Simulation summary

otherwise Cl-covered Ge(001) with a (2×1) reconstruction, reaction GeH2(g) → GeH2* (addition to dangling bonds; the Ge atom bridges the two sites) at the two atoms of one dimer (bare Ge and bare Ge), in-plane supercell area 2.56 nm² by r2SCAN+rVV10 (remark: this method missed its lab check on barriers; no saddle was found) => activation barrier relative to the start of the reaction pathway 0.00 eV
α-cristobalite SiO2(101) slab with 4.9 single Si–OH groups per square nanometer of surface, reaction OH* + EtOH → OEt* + H2O (surface group's replacement), A_cell = 1.63 nm² by HSE06-D3(BJ)//r2SCAN+rVV10 (remark: not checked against measurements) => forward barrier from the adsorbed state 1.51 eV, energy of the transition state with respect to the infinitely separated reactants 0.67 eV, reverse barrier from the adsorbed products 1.48 eV
H-terminated Si(100)-(2×1) (one H per dimer atom), etch step (*Si)2(*SiH)Si• + Cl2(g) → (*Si)2(*SiH)SiCl + Cl(g) (the dangling bond taking Cl from Cl2), A_cell = 1.18 nm² by RPBE//r2SCAN+rVV10 (remark: r2SCAN+rVV10 missed its lab check on barriers; semilocal DFT tends to lower or remove radicals' barriers) => forward barrier from the adsorbed state 0.14 eV
clean amorphous Al2O3 surface, etch step NF3(g) → 2 F (each on 1 Al) + NF (on 2 Al and 2 O), with the surface's Al-O formed, and Al-O parted (NF3 breaking its N-F bond), A_cell = 1.11 nm² by HSE06-D3(BJ)//r2SCAN+rVV10 (remark: not checked against measurements; one patch of a glass that a learned potential made) => forward barrier from the adsorbed state 0.35 eV, ETS (relative to separated reactants) -0.06 eV, reverse activation energy 3.97 eV